DFT results

According to r²SCAN, MgNiIn3 (space group P21/m) has an E_form of -0.1 eV per atom.

At the r²SCAN level, YIrSi (space group Pnma) shows a D(EF) of 0.33 per eV per atom.

At the r²SCAN level, YbAl2Se4 (space group Cccm) shows a number of electrons in occupied 5d states per Yb atom of 1.3, a number of electrons in occupied 4f states per Yb atom of 13.9, a mean energy of the filled ytterbium 4f states measured from the valence band edge of -0.04 eV, a number of electrons in occupied 3p states per Al atom of 1.6, a number of electrons in occupied 4p states per Se atom of 4.6 and a mean energy of the filled selenium 4p states measured from the valence band edge of -4.52 eV.

According to r²SCAN, CaBiUO2 (space group I4mm) has a dNN(U–O) of 2.20 Å, a dNN(Ca–O) of 2.35 Å and a dNN(Ca–Bi) of 3.54 Å.

At the r2SCAN+rVV10 level, KLiPbCl6 (space group P312) shows a principal component of the electric field gradient at the potassium site of -0.75 ×10²¹ V/m², a K quadrupolar asymmetry parameter ηQ of 0.00, an abs(CQ) for K of 1.09 MHz, a maximum potassium nuclear quadrupole resonance (NQR) frequency of 0.544 MHz, a principal component of the electric field gradient at the lithium site of 0.00 ×10²¹ V/m² and a principal component of the electric field gradient at the lead site of -0.38 ×10²¹ V/m².

At the r²SCAN level, Li2NpTiS4 (space group P2/m) shows an unsigned on-site spin magnetic moment (Np, w/ SOC) of 3.12 μB and an unsigned on-site spin magnetic moment (Ti, w/ SOC) of 1.10 μB.

According to r2SCAN+rVV10, BaCaTe2 (space group I41/amd) has an E(VB) − E(VB−1) of 0.00 eV.

At the r²SCAN level, WMo3B4 (space group Amm2) shows a principal component of the electric field gradient at the tungsten site of 3.92 ×10²¹ V/m² and a W quadrupolar asymmetry parameter ηQ of 0.49.

According to r²SCAN, Sr2MgCu4Sn3 (space group P-4m2) has a ρλ figure of merit along the worst transport axis of 19.3 ×10⁻¹⁶ Ω m².

According to r²SCAN, Ba4AgIn3 (space group P4/mmm) has a shear modulus G of 14.2 GPa, an elastic modulus (E) of 35.4 GPa, a Poisson ratio (ν) of 0.25, a mass per unit volume of 5.52 g/cm3, a bulk modulus of 23.1 GPa and an A^U of 0.61.

According to r²SCAN, Lu2MoO6 (space group C2/c) has a number of electrons in occupied 5d states per Lu atom of 1.1, a mean energy of the filled lutetium 5d states measured from the valence band edge of -3.34 eV, a number of electrons in occupied 4f states per Lu atom of 14, a mean energy of the filled lutetium 4f states measured from the valence band edge of -2.23 eV, a number of electrons in occupied 4d states per Mo atom of 3.3 and a mean energy of the filled molybdenum 4d states measured from the valence band edge of -5.36 eV.

According to r2SCAN+rVV10, CH5SeSBr3 (space group P1) has a density-of-states mass of conduction electrons of 1.3 mₑ, an effective density of states at the conduction band edge at 300 K of 3.7e+19 cm⁻³, a splitting between the lowest and second-lowest conduction bands of 0.20 eV, a hole effective mass of 0.34 mₑ, a hole DOS mass mdh of 0.90 mₑ and a hole effective density of states (Nv) at 300 K of 2.1e+19 cm⁻³.